Calculations on a surface Hf atom (bonded to 6 O, and to O of the adsorbate; 1.4 Å below the adsorbate-free surface's top heavy atom; one of 2 alike) beside reacted CF3COOH (split into C2F3O2 (on Hf) and H (on O)) on bare (-111) surface of monoclinic HfO₂ (at a coverage of 0.76/nm²) with HSE06 ΔSCF on r²SCAN+rVV10 geometries (remark: its lab check passed, but had no case like this; its calibration, in a metal, may not carry over; other products may be lower; less sure for a transition metal in a compound) yield a BE(Hf 4f7/2) relative to E_vac of the surface prior to adsorption (single-line experimental calibration) of 21.59 eV.